crystal; case; functional; remark; passivation energy E_pass vs. molecular Cl2 (E_F = E_v + E_g/2 of Si, exothermic if negative) [eV]; passivation reaction energy (negative if exothermic) from 2 HCl, releasing H2 (Fermi level at mid-gap of Si) [eV]
regular Si-Si bond with 2 added Cl in the interfacial region of nitrided SiO2 on Si(001); located in Si, interface 1 at a distance of 1.2 Å; HISS; "one site in one model; the defect moves or rebonds away from this site; not checked against measurements"; -0.85; 1.19